Within r²SCAN, an O_N center in AlN (net charge +1 e) is found to have a nearest-neighbor O–Al distance (3 Al atoms) of 1.95 Å, a force constant k of the O–Al stretch (3 nearest Al atoms) of 2.4 eV/Å², an O–Al distance (4th nearest Al atom) of 1.97 Å and a bond-stretching force constant k between O and its 4th closest Al atom of 1.8 eV/Å².